{"formula": "C14H10O4N2", "sg": "P-1, triclinic", "xc": "r2SCAN+rVV10", "stiffness matrix element C45 [GPa]": 28.0, "stiffness matrix element C46 [GPa]": 17.9, "stiffness matrix element C56 [GPa]": 8.3}
{"formula": "ThNi4Cd", "sg": "F-43m, cubic", "xc": "DFT (r2SCAN)", "principal component of the electric field gradient at the thorium site [×10²¹ V/m²]": 0.00, "principal component of the electric field gradient at the nickel site [×10²¹ V/m²]": -4.21, "nickel electric field gradient (EFG) asymmetry parameter": 0.00, "magnitude of C_Q(Ni) [MHz]": 16.5, "highest Ni NQR frequency [MHz]": 8.25, "principal component of the electric field gradient at the cadmium site [×10²¹ V/m²]": 0.00}
{"formula": "ZrV3C", "sg": "Pnma, orthorhombic", "xc": "DFT (r2SCAN)", "unscreened Drude plasma energy [eV]": 3.01, "lowest principal unscreened plasma frequency [eV]": 1.98, "lowest volume plasmon energy E_p [eV]": 20.11, "fraction of incident sunlight absorbed by an opaque specimen [%]": 42, "luminous transmittance of a 10 nm thick film [%]": 20, "width of the hyperbolic region [eV]": 0.00}
{"formula": "Ca2RuSn3", "sg": "P63/mmc, hexagonal", "xc": "DFT (r2SCAN)", "worst-axis resistivity scaling figure of merit ρ_0 × λ [×10⁻¹⁶ Ω m²]": 146}